r²SCAN+D3(BJ) run on Hf2Sn3S4Se6 in P3m1, #156 (remark: without LO-TO splitting) finished: highest-frequency Γ mode without LO–TO splitting = 334 cm-1
PET-OMAD-S (machine-learned potential) run on CaY3Pt4Cd2 in C2, #5 (remark: without LO-TO splitting) finished: highest-frequency Γ mode without LO–TO splitting = 228 cm-1